[r2SCAN meta-GGA] Mg2CaGe2 (I4/mmm): dNN(Ge–Ge) = 2.51 Å, nearest-neighbour bond length d(Mg–Ge) = 2.72 Å, nearest-neighbour bond length d(Ca–Ge) = 3.36 Å
[r2SCAN meta-GGA] Sn2AuZr (P4/nmm): nearest-neighbour bond length d(Au–Sn) = 2.84 Å, dNN(Sn–Sn) = 2.99 Å, nearest-neighbour bond length d(Zr–Sn) = 3.05 Å
[r2SCAN meta-GGA] AlGa3Ag (P63mc): nearest-neighbour bond length d(Ga–Al) = 2.79 Å, nearest-neighbour bond length d(Ag–Ga) = 2.83 Å
[r2SCAN meta-GGA] Ag3BaSi (P4/nmm): nearest-neighbour bond length d(Ag–Si) = 2.58 Å, nearest-neighbour bond length d(Ba–Ag) = 3.38 Å